Formula; Space group; Case; Method; Largest screened d-shell local moment in the paramagnetic phase [Bohr magnetons]; Maximum short-time (τ = 0) d-shell moment [Bohr magnetons]; m*/m_band
Zr2Ni2Sn; P42/mnm; (100) surface, 7.0 Å film; PBEsol+DMFT; 0.066; 1.052; 1.100